{"formula": "TiNbB2", "sg": "Amm2", "case": "neutral B vacancy (site 2 of 2), 28-atom cell, from the pure elements", "xc": "PBEsol", "E_f [eV]": 3.53}
{"formula": "ScGe2SbSe5", "sg": "P3m1", "xc": "MACE-MPA-0 (machine-learned potential)", "remark": "doubtful: it includes the strain energy of another functional's geometry", "E_f [eV atom⁻¹]": -0.62}
{"formula": "tetragonal BaTiO3", "sg": "P4mm", "xc": "PBEsol", "lattice parameter a [Å]": 3.968, "c [Å]": 4.069, "lab value": "a = 3.99, c = 4.03 Å (tetragonal perovskite, 298 K, diffraction)"}
{"formula": "marcasite FeTe2", "sg": "Pnnm", "case": "(010) surface, 18.8 Å film", "xc": "PBE", "remark": "doubtful", "vacuum work function [eV]": 4.73}